Task: estimate the r2SCAN0 result for Cu2CdGeTe4 (space group I-42m).
Answer: theoretical Eg 1.4 eV